Computed values

Compound; Symmetry; Method; Remark; Energy of mixing from HfSSe and HfSTe in the P3m1 structure [meV/atom]
Hf3S3TeSe2; #157; MACE-MPA-0 (machine-learned potential); doubtful: it includes the strain energy of another functional's geometry; -8.424
Hf3S3Te2Se; P31m; MACE-MPA-0 (machine-learned potential); doubtful: it includes the strain energy of another functional's geometry; -6.341